Within optB88-vdW, La3 N3 P2 Pt2 (space group I4/mmm, no. 139) is found to have an electronic DOS in a window of about ±0.2 eV centered on the Fermi energy of 0.344 states/eV per atom.
Within PBEsol, Pt1 Ru1 W2 (space group P4/mmm, no. 123) (at the lattice parameters of W2RuNi) (remark: doubtful) is found to have an electronic DOS in a window of about ±0.2 eV centered on the Fermi energy of 0.432 states/eV per atom.
Bi2 O2 Te1 (space group I4/mmm, no. 139) (ε_biax = +2.4% in the (100) plane, all other strains zero) was studied in LDA, where its electronic DOS in a window of about ±0.2 eV centered on the Fermi energy equals 0.078 states/eV per atom.
Mo3 Pd1 (space group Pm-3n, no. 223) was studied in PBEsol, where its electronic DOS in a window of about ±0.2 eV centered on the Fermi energy equals 0.966 states/eV per atom, its modulus of rigidity (Hill average) equals 88.69 GPa, its E_VRH equals 239.8 GPa, its elastic stiffness coefficient c11 equals 496.0 GPa, its elastic stiffness coefficient c12 equals 156.5 GPa and its elastic stiffness coefficient c44 equals 55.63 GPa.
Within r2SCAN, Co1 Ni5 Pt2 (space group I4/mmm, no. 139) is found to have an electronic DOS in a window of about ±0.2 eV centered on the Fermi energy of 0.996 states/eV per atom, a DOS spin polarization near EF of -65.40 % and a maximum local spin moment of 2.111 μ_B.
Within N12, Ca1 Hf2 Pt3 (space group P4/mmm, no. 123) is found to have an electronic DOS in a window of about ±0.2 eV centered on the Fermi energy of 0.605 states/eV per atom.
Within PBEsol, As1 P3 Zr4 (space group Pm-3m, no. 221) (at the lattice parameters of Am4AsP3) (remark: doubtful) is found to have an electronic DOS in a window of about ±0.2 eV centered on the Fermi energy of 0.577 states/eV per atom.
Within HSE06, Nb3 Te4 V2 (space group Cm, no. 8) (at the lattice parameters of Ta2Nb3Te4) is found to have an electronic DOS in a window of about ±0.2 eV centered on the Fermi energy of 0.517 states/eV per atom.
Within PBEsol, Ge1 Nb1 (space group Immm, no. 71) (uniaxial strain ε = +0.75% along [100]) is found to have an electronic DOS in a window of about ±0.2 eV centered on the Fermi energy of 0.304 states/eV per atom, a mean carrier speed at the Fermi energy of 3.191 10⁵ m/s, a strain-induced change in total energy of 0.280 meV per atom and a uniaxial stress (tension positive) of 0.960 GPa.
Within PBEsol, AuAg2SnBi (space group P3m1) is found to have an electronic DOS in a window of about ±0.2 eV centered on the Fermi energy of 0.455 states/eV per atom, an elastic stiffness coefficient c11 of 72.60 GPa, an elastic stiffness coefficient c12 of 62.31 GPa, an elastic stiffness coefficient c13 of 70.94 GPa, an elastic stiffness coefficient c33 of 93.43 GPa and an elastic stiffness coefficient c44 of 38.71 GPa.
Ag1 Ir2 Mo4 Pt1 (space group Pmm2, no. 25) was studied in r2SCAN-L, where its electronic DOS in a window of about ±0.2 eV centered on the Fermi energy equals 0.586 states/eV per atom.
Bi1 O6 Pb3 (space group R-3, no. 148) was studied in OFR2, where its electronic DOS in a window of about ±0.2 eV centered on the Fermi energy equals 0.122 states/eV per atom.